{"formula": "a-SiO₂ with CH₃ bonded to surface Si at 4.1 groups/nm²", "case": "C atom (in a molecule with no bond to the surface; bonded to H and 2 C; one of 5 alike) of intact adsorbed SiPh(OMe)3, coverage 0.69 per nm²", "xc": "r2SCAN ΔSCF on r2SCAN+rVV10 geometries", "remark": "its lab check passed, but had no case like this; one small patch, and a learned potential made the glass", "core-level C 1s binding energy (from the vacuum level of the adsorbate-free surface, calibrated to one measured line) [eV]": 289.11}